{"compound": "Y3ZrN4", "space_group": "Cmmm", "system": "(201) surface", "method": "BEEF-vdW, on RPBE's structures", "adsorption energy of O by BEEF-vdW [eV]": -0.50}
{"compound": "Nd-Ni-Rh compound Nd2Ni2Rh", "space_group": "Cmce, #64", "system": "(0 0 1) surface plane, slab: large", "method": "DFT (r2SCAN)", "adsorption energy of H by r2SCAN [eV]": -0.935}